{"formula": "Ru7Ta2Ti2CsSb6", "sg": "I-4m2, tetragonal", "xc": "optB86b-vdW", "formation energy [eV atom⁻¹]": -0.29}
{"formula": "Au3V6C4", "sg": "P-31m, trigonal", "xc": "r²SCAN", "formation energy [eV atom⁻¹]": -0.49}